First-principles data

NbWMo2Si8 [P4/mmm], neutral Si vacancy (next to 4 Mo, 1 Nb and 5 Si), 48-atom cell | r2SCAN | N(E) within ~0.4 eV of EF 0.268 states/eV per atom
GaCr₆As [No. 200], Si replacing Ga, 1 out of 4 | TM | ΔE_sub -1.29 eV
AlOs, thin film exposing the (110) face, ca. 11 Å thick, outermost osmium exchanged for iron | PBEsol | ⟨dNN⟩ 2.540 Å | vertical height h between the lowest and highest atoms 8.575 Å | distance from a substituent to the closest unsubstituted atom of the slab 2.511 Å
TaTe₄I [No. 2], 2D sheet, thickness of 2 layers | LDA | E_vac − E_CBM 4.75 eV